r²SCAN+rVV10 gives a top Cd atom (originally bonded to 7 F) carrying 1 NMe2 (the surface has 1 F fewer) on (111) CdF2 surface (surface area of 1.50 nm² per cell) (remark: a state may be metastable) a Bader charge on Cd of 1.41 e, a net Bader charge of all ligands of -0.44 e, a displacement of the Cd atom away from the surface of 0.13 Å, a shortest cadmium–surface bond length of 2.32 Å and a remaining surface coordination of the Cd atom, ligands excluded of 6.

r2SCAN gives a substitutional cadmium impurity at the barium site in rhombohedral barium titanate a Bader charge on Cd for defect charge state q = +2 of 1.38 e and a Bader charge on Cd for defect charge state q = 0 of 1.36 e.